When Fe₂Mn₂N (#65) is calculated with PET-OMat-S (machine-learned potential), the V/N is 10 Å3/atom.
We ran GGA-PBEsol on Mg₂Li (#164) (+2.25% uniaxial strain along [11-20], other dimensions held) and found that its avg. NN distance r_NN is 3.092 angstrom, its min. Li–1NN distance is 3.050 angstrom and its maximum distance from Li to its first-shell neighbors is 3.219 angstrom.
When BAl₂P₂As (#44) is calculated with GGA-PBEsol, the lowest Γ-point phonon frequency excluding acoustic modes (imaginary reported as negative) is 98.04 cm^-1.
We ran GGA-PBEsol on Ni₃Pd₃FeMn (#115) (+2% biaxial strain in the (001) plane) and found that its lattice parameter a is 3.753 angstrom, its c lattice constant is 7.231 angstrom, its volumetric mass density is 9.884 g/cm^3, its avg. NN distance r_NN is 2.558 angstrom, its min. Pd–1NN distance is 2.538 angstrom and its maximum distance from Pd to its first-shell neighbors is 2.694 angstrom.
When ZnCaO₂ (#156) is calculated with rigid-ion Morse (force field), the elastic tensor component C44 is 1.85 GPa, the ν_H is 0.453, the longitudinal sound speed in the polycrystalline material is 5.221 km/s, the transverse sound velocity v_t of the polycrystalline aggregate is 1.533 km/s and the Θ_D (elastic) is 211.1 K.
When InBP₂ (#160) is calculated with GGA-PBE, the V/N is 19 Å3/atom.
When Ru₂Cu₃AgS₆ (#12) is calculated with GGA-PBE, the V/N is 20 Å3/atom.
We ran GGA-PBEsol on fcc nickel and found that its bulk modulus K is 228 GPa. Experimentally, it has a bulk modulus of 177.3 GPa (fcc).
When a freestanding sheet of Pb₃GeSSe₂Te (+0.75% uniaxial strain along a shortest lattice vector) is calculated with GGA-PBE, the conduction-band effective mass is 0.16 m₀.
When TaInCl₈ (#3) is calculated with PBE+D3(BJ), the heat of formation is -1.3 eV/atom.
When CuRuLa₂Sb₄ (#115) is calculated with MACE-MPA-0 (machine-learned potential), the V/N is 25 Å3/atom.
When V₃WN₄ (#164) is calculated with GGA-PBE, the density of states within about 0.2 eV of the Fermi energy is 0.323 states/eV per atom.
We ran GGA-PBE on Hf8O13 (R-3) (remark: doubtful) and found that its conduction-band effective mass is 0.72 m₀.
We ran GGA-PBEsol on Co₂PAs (#26) (-3.6% biaxial strain in the (001) plane, other dimensions held) and found that its density of states within about 0.2 eV of the Fermi energy is 0.445 states/eV per atom and its mean in-plane stress σ_∥ (positive = tensile) is -18.90 GPa.
We ran LDA on RuTiO₄ (#65) (+3% biaxial strain in the (100) plane) and found that its magnetic moment is 0.1 Bohr magnetons per atom.
We ran PET-OMAD-S (machine-learned potential) on Al₂GaSb₃ (#156) (+2.4% uniaxial strain along [0001], other dimensions held) and found that its lowest Γ-point phonon frequency excluding acoustic modes (imaginary reported as negative) is 44.99 cm^-1.